SnIr3Ti3Li3Si2 (#44) by r2SCAN -> mean distance from Si to its 8 nearest neighbours 2.588 Å
Rh6Li3SiGe2 (#71) by r2SCAN -> mean distance from Si to its 8 nearest neighbours 2.494 Å
Ga3Sc4Si5 (#8) by r2SCAN -> mean distance from Si to its 8 nearest neighbours 2.772 Å, mean distance from Ga to its 8 nearest neighbours 2.775 Å